Formula  System  Functional  Remark  Result
amorphous ZrO<sub>2</sub> sandwiched between TiN(001) electrodes  model's 4 O atoms bonded to two Zr in the amorphous ZrO2 in a stack  PBEsol on r²SCAN geometries  atoms' shifts narrowly missed their lab check; one small model of the interface; the stack has a lower, rebuilt form; the shift's zero is unsure by a few tenths of an eV  average initial-state O 1s binding energy minus the mean value in the amorphous ZrO<sub>2</sub> layer 3–5.5 Å from the metal -0.50 eV; minimum initial-state ΔE<sub>B</sub>(O 1s) relative to the mean E<sub>B</sub> at 3–5.5 Å from the metal in amorphous ZrO<sub>2</sub> -0.79 eV; max. initial-state O 1s BE shift vs. the mean BE in a-ZrO<sub>2</sub>, 3–5.5 Å from the metal -0.18 eV
surface reaction Al(C<sub>2</sub>H<sub>5</sub>)<sub>3</sub>* + TiBr<sub>4</sub>* → Al(C<sub>2</sub>H<sub>5</sub>)<sub>3</sub>Br* + TiBr<sub>3</sub>* on the Al-terminated γ-TiAl(110) surface  -  r²SCAN+rVV10//rev-vdW-DF2  this method puts whole depositions too far uphill; the energy of spin polarization is rev-vdW-DF2's; the slab's lower magnetic state isn't used  reaction energy at infinite separation of the adsorbed species 0.56 eV
interfacial Ag at coincident Cu(111)/w-AlN(000-1) (N-terminated)  substitutional at the Cu site under greatest compression, 0.72 nm² per solute, 13:9 supercell matching, rotation 13.9°, in-plane strain in AlN of -2.2% and -2.2%  DFT (r2SCAN)  not checked against measurements; an idealized interface, with no sites tried inside the AlN  dopant or impurity segregation energy, bulk Cu substitutional site as zero (negative if trapped) -0.35 eV
InGaZnO<sub>4</sub> (amorphous, low density, 5.53 g/cm³)  O atom (bonded to 2 Ga and 1 Zn; 2.95 Å from the defect) at an O vacancy (charge +2; the missing O was bonded to 1 In, 2 Ga and 1 Zn; nearest metals Ga at 2.1 Å, Ga at 2.2 Å, In at 2.5 Å, Zn at 2.8 Å and Ga at 3.7 Å)  LAK on r²SCAN geometries  such values missed their lab check; a learned potential made the glass  nuclear quadrupole coupling constant C_Q of ¹⁷O -5.93 MHz